{"formula": "MnFe3B4", "sg": "No. 25", "xc": "DFT (r2SCAN)", "reflectance (450 nm) [%]": 47, "reflectance (550 nm) [%]": 51, "reflectance (633 nm) [%]": 52, "reflectance (650 nm) [%]": 52}
{"formula": "Tm5S7", "sg": "No. 12", "xc": "DFT (r2SCAN)", "reflectance (450 nm) [%]": 19, "reflectance (550 nm) [%]": 14, "reflectance (633 nm) [%]": 14, "reflectance (650 nm) [%]": 14}
{"formula": "AuZn2", "sg": "No. 63", "xc": "DFT (r2SCAN)", "reflectance (450 nm) [%]": 64, "reflectance (550 nm) [%]": 66, "reflectance (633 nm) [%]": 69, "reflectance (650 nm) [%]": 70}
{"formula": "Na2MgPdH6", "sg": "No. 123", "xc": "DFT (r2SCAN)", "reflectance (450 nm) [%]": 22, "reflectance (550 nm) [%]": 58, "reflectance (633 nm) [%]": 60, "reflectance (650 nm) [%]": 61}